Calculated properties

* AlCdPSe (space group R3m, rhombohedral): r2SCAN net magnetic moment 0.00 μB/atom
* AlPtTi₂ (space group I4/mmm, tetragonal): r2SCAN net magnetic moment 0.00 μB/atom